DFT results

r²SCAN gives SrCu2O3 (space group Cmmm) a calculated smallest direct gap of 1.35 eV.
DD-RSH-CAM with spin-orbit coupling gives strontium azide (Sr(N3)2) (space group I422, tetragonal) a calculated excess of the smallest direct bandgap over the fundamental bandgap at the DD-RSH-CAM level of 0.00 eV.
r²SCAN gives LiScCl3 (space group P-1, triclinic) a volume of 22.2 Å³/atom.
r²SCAN predicts that Li2Yb8O9 (space group P-31m, trigonal) has a volume of 12.9 Å³/atom.